Crystal	Case	Theory	Remark	Result
gaseous FeF2(CO)3	name: tricarbonyldifluoroiron	ωB97M-V//ωB97X-D3(BJ)	not checked against measurements; spin-contaminated	vertical electron affinity EA_v 0.31 eV
(2×2)-O_fcc/Ir(111) at θ_O = 0.25	C atom (in CH3Ga; bonded to 3 H and Ga) of reacted GaMe3 (split into CH3Ga (on Ir) and 2 × CH3 (on Ir)), at a coverage of 0.98/nm²	RPBE ΔSCF on r2SCAN+rVV10 geometries	not checked against measurements; other products may be lower	chemical shift ΔEb of the C 1s core level, vacuum-referenced by adding the adsorbate-free surface's work function, relative to C bound to 3 H and Ga in an isolated Ga(CH3)3 molecule -0.29 eV